Computed values

(1 0 0) tetragonal RbCaCl3 surface in No. 127, 7.4-Å-thick slab
functional: DFT-HSE06
surface energy: 0.22 J/m2

(0 0 1) tetragonal Sc5Sb4S surface in No. 139, 14.2-Å-thick slab
functional: HSE03
remark: doubtful: it includes the strain energy of another functional's geometry
surface energy: 0.60 J/m2